DFT results

Within HSE06-D3(BJ)//r²SCAN+rVV10, the reaction La(OiPr)* + F* + iPrOH(g) → La(OiPr)2* + HF(g) at a top La atom (originally bonded to 9 F) on LaF₃(0001) surface (surface area of 1.33 nm² per cell) (remark: not checked against measurements) is found to have a ΔE_uptake of the ligand of 0.29 eV. vanadium metal (V) [Im3̄m] was studied in r2SCAN (remark: not checked against measurements), where its open-sheet share of the Fermi surface area equals 47 % and its Sh,closed/SFS (area ratio, closed hole pockets to total Fermi surface) equals 52 %. Within r²SCAN+rVV10, the reaction Si-C + H2 → Si-H + H-C of one molecule with one Si-C bond in organosilicate glass (SiCOH) with CH2 as a quarter of its bridges (modelled as Si32C16O48H32) (at one 1.88 Å bond picked as typical, with the attacked Si bonded to 2 O and 2 C, and the leaving C to 2 H and 2 Si at angles of 107°, 108° and 118° to the bond) (remark: the glass is a bond-switching model; other bonds change too) is found to have a ZPE of the transition state minus that of the free gas and the empty glass of 0.13 eV. the aqueous-phase attack of the HF₂⁻ ion that cleaves the Si–N bond of Si(NH₂)(OH)₂-NH₂ (a cluster representing silicon nitride) (3 added explicit waters, c(etchant) = 1 mol/L, associative path instead of the lowest path located) was studied in DLPNO-CCSD(T)/CBS//B3LYP-D4 plus ωB97M-V/SMD solvation (remark: this method missed its lab check; ωB97M-V's Si-N barriers are far below those from measured etch rates), where its Gibbs energy of activation at 25 °C taken as the largest increase from the reactants or any preceding minimum equals 51.8 kJ mol⁻¹. Ru(dmbd) adsorbed on Ru(10-15) (dmbd: 2,3-dimethylbutadiene) was studied in rev-vdW-DF2 (remark: this method missed its lab check), where its formation energy w.r.t. Ru(s) + CH₄(g) + H₂(g) equals 3.25 eV. Within r²SCAN-D4//ωB97X-D3(BJ), the gas-phase dissociative electron attachment e⁻ + ZrCl(OH) → ZrCl + OH⁻ (remark: not checked against measurements; a ground state's spin is unsure) is found to have a 0 K thermochemical threshold energy of 3.90 eV. Within rev-vdW-DF2, splitting of chemisorbed SiHI into adsorbed SiH and an iodine adatom on Si-terminated CoSi₂(111) is found to have a length of the breaking Si-I bond in the transition state of 3.41 Å, a rigid-slab imaginary frequency at the first-order saddle point, given as a positive number of 97 cm-1, a Bader charge on the adsorbate in the transition state (net) of -0.07 e and a ZPE correction to the forward barrier of -0.03 eV. Mo(N(CH3)2)2(NH) adsorbed on Mo/N-terminated β-Mo2N(001) was studied in optB88-vdW//rev-vdW-DF2 (remark: the same calculation in rev-vdW-DF2 missed its lab check), where its formation energy ΔEf with respect to solid molybdenum and gaseous CH₄, NH₃ and H₂ equals 1.21 eV. Within r²SCAN on r²SCAN+rVV10 geometries, an N atom (bonded to 2 C and Si) of intact adsorbed SiMe3(NMe2) on Ir(111) surface with a 1/4 ML (2×2) oxygen overlayer in fcc hollow sites (adsorbed at a surface density of 0.98 × 10¹⁴ per cm²) (remark: at best metastable, as a reacted form is lower) is found to have a ground-state partial charge on N from Bader analysis of -1.52 e, a Bader charge of N with the core hole (hole charge included) of -1.35 e and a number of electrons gained by the adsorbate on core-hole formation from Bader analysis, which overestimates the charge transfer of 0.51. an O vacancy decorated with H and F near the interface of amorphous HfO₂ on amorphous In₃GaZn₂O₈ (in the amorphous In₃GaZn₂O₈, 0.5 Å away from interface 1) was studied in r2SCAN (remark: one site in one model; one charge is only metastable; the glass itself may hold the carrier; the same calculation in HSE06 missed its lab check), where its Fermi level above the amorphous In₃GaZn₂O₈ VBM at which charge states +2 and 0 have equal formation energy equals 1.54 eV. Within r2SCAN, nickel antimonide sulfide (NiSbS) [P2₁3] (r2SCAN lattice parameters and atomic positions) is found to have a ballistic-limit conductance per cross-sectional area, current crossing the (001) plane of 0.271 ×10¹⁵ S/m², a ballistic-limit conductance per cross-sectional area, current crossing the (110) plane of 0.257 ×10¹⁵ S/m² and a ballistic-limit conductance per cross-sectional area, current crossing the (111) plane of 0.257 ×10¹⁵ S/m². Within PBE0-D3(BJ)//ωB97X-D3(BJ), gaseous CoCl2(tmeda) (name: dichloro(tetramethylethylenediamine)cobalt) (remark: not checked against measurements) is found to have a vertical ionization potential of 7.84 eV, an adiabatic ionisation potential (AIP) of 7.60 eV, a vertical electron affinity (VEA) of 0.19 eV, an electron affinity E(optimized neutral) − E(optimized anion) of 0.46 eV and a VDE of the anion of 0.71 eV. Within HSE06 on r²SCAN+rVV10 geometries, the nonpolar Pbcn phase of Hf₀.₅Zr₀.₅O₂ with 12.5% cation-site Nb and 6.25% anion-site N substitution (no applied stress, one SQS realization with cell contents Hf₁₄Zr₁₄Nb₄O₆₀N₄) (remark: not checked against measurements) is found to have a theoretical band-gap energy (counting any defect levels) of 4.5 eV. CCHC on CO-precovered Rh(111) (4.0 CO/nm²) (in-plane cell area 1.01 nm²) was studied in rev-vdW-DF2, where its net charge of the adsorbed species by Bader analysis equals -0.51 e, its adsorption-induced work function change equals -0.46 eV and its highest harmonic vibrational frequency of the adsorbate equals 3044 cm-1. the aqueous cleavage of the Nb-O bond of NbO(OH)2-ONbO(OH)2 (a cluster model of Nb2O5) by F⁻ (3 further explicit waters, etchant at 1 mol/L, a path on which the metal first binds the new group) was studied in ωB97M-V/C-PCM//B3LYP-D4 (remark: this method missed its lab check; the change with temperature is unreliable; the metal has fewer neighbors than in many solids, so may react far more easily than its film; the metal may hold too few waters; ωB97M-V's barriers on metals are below measured ones; forms with a further bridge, which can be much lower, were left out), where its log10(k_Eyring/s⁻¹) per bond at 80 °C with 1 mol/L etchant equals 2.9. the gas-phase ion-pair formation e⁻ + ZrCl(OH)2 → Zr(OH)2⁺ + Cl⁻ + e⁻ was studied in CCSD(T)//ωB97X-D3(BJ) (remark: not checked against measurements), where its 0 K thermochemical threshold energy equals 8.11 eV. Within ωB97M-V/SMD//B3LYP-D4, the fourth transition state in the aqueous cleavage of the Si-N bond of Si(NH2)(OH)2-NHSiH3 (a cluster model of silicon nitride) by F⁻ (3 further explicit waters, etchant at 1 mol/L, associative path; at this point: Si-N breaks) is found to have a Wiberg bond index of the Si–N bond to the leaving group of 0.22, an IAO atomic charge at the Si centre of 1.83 e and a leaving N atom charge (IAO) of -0.97 e. Within r²SCAN-D4//ωB97X-D3(BJ), gaseous AlH(AsH3) (name: (arsine)hydridoaluminium) (remark: not checked against measurements) is found to have a VDE of the rearranged anion of 1.58 eV. A Zn atom (bonded to 4 O; to 5 O without the defect; 2.08 Å from the defect) at an O vacancy (charge 0; the missing O was bonded to 2 In and 1 Zn; nearest metals In at 2.0 Å, Zn at 2.1 Å, In at 2.6 Å, In at 2.7 Å and Ga at 3.4 Å) in amorphous phase of In-Ga-Zn-O with 3:1:1 cation stoichiometry was studied in r2SCAN (remark: not checked against measurements; a learned potential made the glass; it may ionize in a larger cell; with the core hole its sign may differ), where its Zn 1s BE shift (initial state only) vs. mean Zn BE of the defect-free film equals 0.71 eV and its defect-induced initial-state shift in the Zn 1s binding energy of the same atom equals 0.51 eV. Within r²SCAN on r²SCAN+rVV10 geometries, a surface Al atom (bonded to 6 Ru and 3 Al, and to F of the adsorbate; 0.1 Å above the adsorbate-free surface's top heavy atom) beside adsorbed atomic F on bare RuAl (110) substrate (adsorbed at a surface density of 1.00 × 10¹⁴ per cm²) is found to have a ground-state partial charge on Al from Bader analysis of 1.99 e and a Bader charge of Al with the core hole (hole charge included) of 0.83 e. Within scalar-relativistic MP2, the B + P system (two neutral atoms in free space) (classical trajectories on the repulsive branch of the lowest potential curve found, at the stated c.m. energy) (remark: not checked against measurements) is found to have a momentum-transfer cross section at 100 eV of 1.77 Å², a momentum-transfer cross section at 300 eV of 0.859 Å² and a momentum-transfer cross section at 1000 eV of 0.349 Å². a lone Pd adatom on a single pseudomorphic Pd layer supported on W(110) was studied in PBEsol (remark: the same calculation in r2SCAN+rVV10 missed its lab check on metal adatoms; the added element's arrangement is assumed), where its adatom adsorption energy, E_ads = E(slab+atom) − E(slab) − E(atom) equals -3.394 eV. Within RPBE//rev-vdW-DF2, SiH₃OCH₃(ads) on TaSi₂(101̄2) with Si termination (remark: the same calculation in rev-vdW-DF2 missed its lab check) is found to have a chemisorption or physisorption energy (negative if bound) of -0.22 eV and a formation energy ΔEf with respect to gaseous CH₄, H₂O, SiH₄ and H₂ of 0.56 eV. Substitutional gallium on the germanium site (Ga_Ge) in tetragonal germanium(IV) oxide was studied in HSE06, where its nearest-neighbor Ga-O distance (charge state 0) equals 1.88 Å, its Δr(Ga) from the lattice site, q = 0 equals 0.11 Å, its nearest-neighbor Ga-O distance (charge state -1) equals 1.94 Å and its Δr(Ga) from the lattice site, q = -1 equals 0.00 Å. Within scalar-relativistic r²SCAN, the Cu + Xe system (two neutral atoms in free space) (lowest-energy spin-unrestricted solution found) is found to have a 2M_S at R = 0.7 Å of 1, a 2M_S at R = 0.8 Å of 1, a 2M_S at R = 0.9 Å of 1, a 2M_S at R = 1 Å of 1, a 2M_S at R = 1.1 Å of 1 and a 2M_S at R = 1.2 Å of 1. Within r²SCAN with half a core hole, an O atom (neighbours Ga at 1.79 Å (which has 4 O), Ga at 1.82 Å (4 O), In at 2.55 Å (4 O); 2.3 Å from the defect) at an O vacancy (charge 0; the missing O was bonded to 2 In and 1 Ga; nearest metals In at 1.0 Å, In at 2.2 Å, Ga at 2.9 Å, Ga at 3.4 Å and Zn at 3.7 Å) in amorphous InGaZnO4 (cooled at 270 K/ps) (1 eV broadening, energy scale calibrated to ZnO's measured peak) (remark: not checked against measurements; a learned potential made the glass; the structure isn't a minimum in HSE06) is found to have an O K-edge absorption intensity at the top of peak 1 of 4 (as a cross section) of 1.01 Mb, a cross section at the 2nd of 4 maxima in the O K-edge NEXAFS of 1.13 Mb, an O K-edge XANES peak cross-section (peak 3 of 4) of 0.68 Mb and a maximum cross-section of the 4th of 4 peaks in the O K-edge absorption spectrum of 0.60 Mb. The reaction RuCpEt(CO)2 → C9H9O2Ru* + H* (by C-H scission; RuCpEt(CO)2 = dicarbonyl(cyclopentadienyl)(ethyl)ruthenium) on Cu (111), bare (A = 0.88 nm² per cell) was studied in RPBE//r²SCAN+rVV10 (remark: not checked against measurements), where its ΔE, separated reactants → adsorbed products equals 1.96 eV. Within r²SCAN-D4//ωB97X-D3(BJ), gaseous CF2ICF2I (name: tetrafluoro-1,2-diiodoethane) (remark: this method's mean absolute error is over its lab check's limit) is found to have a vertical ionization potential of 9.40 eV. Within B3LYP-D4/C-PCM with no outer waters, the uncharged aqueous species [Ni(C₅H₇NO₄)(H₂O)₃] (octahedral, triplet, ligand bound by 1 amine N and 2 carboxyl O; ligand, in any protonation state: L-glutamate) is found to have an oxygen–hydrogen bond length for the most positive hydrogen of 0.971 Å, a zero-point energy (ZPE) of 535.5 kJ mol⁻¹ and a ligancy of Ni of 6. perovskite SrTiO3 ((111) film clamped to the lattice of SrRuO3, space group Cc, pseudocubic axes a ≤ b ≤ c, single domain at 0 K and fixed strain) was studied in r²SCAN+rVV10 with PBEsol's Born charges and ε∞ (remark: this method missed its lab check; functionals disagree over twofold along one direction; functionals disagree on whether it's polar; the cell is polar, so this may be a frozen ferroelectric's response; omits the quantum motion that keeps real SrTiO3 non-polar), where its min. principal dielectric constant (static) equals 240, its intermediate principal static dielectric constant equals 620 and its max. principal static k-value equals 640. An O atom (bonded to 2 In and 2 Zn; to 2 In and 1 Zn without the defect; 3.46 Å from the defect) at an O vacancy holding one H (charge +1; as H on metal; the missing O was bonded to 2 In and 2 Zn; nearest metals Zn at 1.8 Å, In at 2.2 Å, In at 2.4 Å, Zn at 2.6 Å and Zn at 3.0 Å) in amorphous In-Zn oxide (In:Zn = 1:3) was studied in r2SCAN (remark: such values missed their lab check; a learned potential made the glass; the sign means little, as η is near 1), where its C_Q (e²qQ/h) of ¹⁷O equals -3.02 MHz and its EFG asymmetry parameter η equals 0.99. Within scalar-relativistic CCSD(T), the Ba + Ta system (two neutral atoms in free space) (lowest-energy spin-unrestricted solution found) (remark: less sure, as one determinant describes the pair poorly; unlike r2SCAN's) is found to have a 2M_S at R = 2 Å of 1 and a 2M_S at R = 2.2 Å of 1.